First-principles data

We ran DFT (r2SCAN) on AgLuS2 in I4_1md and found that its formation enthalpy is -1.49 eV per atom.
We ran DFT (r2SCAN) on enargite-type copper selenophosphate and found that its formation enthalpy is -0.21 eV per atom.
We ran DFT-PBEsol on BaPd2In2 in P4/nmm and found that its magnetic moment per atom is 0.00 μB/atom.
When zinc-blende boron monophosphide in F-43m is calculated with hybrid DFT (HSE06), the formation enthalpy is -0.49 eV per atom. In the lab, BP (F-43m) shows a formation enthalpy of -27.6 kcal/mol, or -0.598 eV/atom (cubic, 298 K).